Simulation summary

HSE06 hybrid DFT gives Se substituting for Cl in Rb2AuCl [R-3m] (1 in 7) a calculated largest eigenvalue gap in the neighborhood of the Fermi level of 1.953 eV, a calculated occupied-unoccupied gap of 1.165 eV and a net magnetic moment of the simulation cell (spin only) of 1 μ_B.
r2SCANh predicts that Cd5Zn3Se2Te6 [R3m] has a calculated largest eigenvalue gap in the neighborhood of the Fermi level of 1.108 eV and a calculated occupied-unoccupied gap of 1.108 eV.
PBE0-1/3 gives the Vac_Te^{×} defect (site 2 of 6) in ordered Hg0.5Zn0.5Te [P1] (24-atom supercell) a calculated largest eigenvalue gap in the neighborhood of the Fermi level of 2.337 eV and a calculated occupied-unoccupied gap of 2.337 eV.
DFT-LDA gives Ge8S3SeTe4 [P1] a calculated largest eigenvalue gap in the neighborhood of the Fermi level of 0.376 eV and a calculated occupied-unoccupied gap of 0.376 eV.
HSE06 hybrid DFT gives S substituting for Br (2-fold site) in TlPbBr3 [Cmcm] (1 in 18) a calculated largest eigenvalue gap in the neighborhood of the Fermi level of 1.824 eV, a calculated occupied-unoccupied gap of 0.985 eV, a net magnetic moment of the simulation cell (spin only) of 1 μ_B and a maximum atom-resolved spin moment of 0.306 μ_B.
DD-RSH-CAM predicts that a neutral Te-on-Zn antisite (next to 2 S and 2 Se) in Zn4SSe2Te [Amm2] (32-atom cell) has a calculated largest eigenvalue gap in the neighborhood of the Fermi level of 1.096 eV, a calculated occupied-unoccupied gap of 1.096 eV, a net magnetic moment of the simulation cell (spin only) of 2 μ_B and a maximum atom-resolved spin moment of 0.685 μ_B.
DSH gives the Vac_O^{×} defect (site 2 of 4) in AgNiSO4F [P-1] (32-atom supercell) a calculated largest eigenvalue gap in the neighborhood of the Fermi level of 5.515 eV, a calculated occupied-unoccupied gap of 5.515 eV, a net magnetic moment of the simulation cell (spin only) of 0.000 μ_B and a maximum atom-resolved spin moment of 1.853 μ_B.
r2SCANh gives the P_Sb defect (site 3 of 4) in Bi2Sb4Se4Te5 [P1] (1/8 substitution) a calculated largest eigenvalue gap in the neighborhood of the Fermi level of 0.618 eV and a calculated occupied-unoccupied gap of 0.618 eV.
HSE06 hybrid DFT predicts that the Vac_Se^{×} defect (site 6 of 6) in Mg3CdZn2Se6 [Cm] (36-atom supercell) has a calculated largest eigenvalue gap in the neighborhood of the Fermi level of 2.432 eV and a calculated occupied-unoccupied gap of 2.432 eV.
DD-r2SCANH gives Pt substituting for V in scheelite-type YVO4 [I41/a] (1 in 4) (remark: doubtful) a calculated largest eigenvalue gap in the neighborhood of the Fermi level of 1.887 eV. Experiment gives undoped YVO4 (I41/amd) an optical gap of 4.0 eV (approximate absorption edge).
HSE06 hybrid DFT gives the Vac_O^{×} defect (site 2 of 4) in zinc orthogermanate [R-3] (42-atom supercell) a calculated largest eigenvalue gap in the neighborhood of the Fermi level of 3.359 eV and a calculated occupied-unoccupied gap of 3.359 eV. Experiment gives undoped Zn2GeO4 (R-3) a band gap of 4.68 eV.
HSE06 hybrid DFT predicts that the Nb_Te^{×} defect in Ag3NbSe2Te2 [Cmm2] (32-atom supercell) has a calculated largest eigenvalue gap in the neighborhood of the Fermi level of 0.742 eV, a calculated occupied-unoccupied gap of 0.742 eV, a net magnetic moment of the simulation cell (spin only) of 3 μ_B and a maximum atom-resolved spin moment of 2.047 μ_B.
r2SCAN+rVV10 predicts that Se substituting for O (next to 6 Ba) in Ba3NiO4 [R-3c] (1 in 16) has a calculated largest eigenvalue gap in the neighborhood of the Fermi level of 1.255 eV and a calculated occupied-unoccupied gap of 1.255 eV.
r2SCAN+rVV10 gives the I_S defect (next to 2 Pd and 1 S) in PtPdS4 [P21/c] (dopant: I, 3.12%) a calculated largest eigenvalue gap in the neighborhood of the Fermi level of 0.395 eV and a calculated occupied-unoccupied gap of 0.395 eV.
HISS gives the Ta_Zn defect in chalcopyrite zinc tin diphosphide [I-42d] (1/8 substitution) a calculated largest eigenvalue gap in the neighborhood of the Fermi level of 0.635 eV and a calculated occupied-unoccupied gap of 0.000 eV. In the lab, undoped ZnSnP2 (I-42d) shows a band gap of 1.45 eV (298 K).
HSE06 hybrid DFT gives Zn6S5Se [Pm] a calculated largest eigenvalue gap in the neighborhood of the Fermi level of 2.927 eV and a calculated occupied-unoccupied gap of 2.927 eV.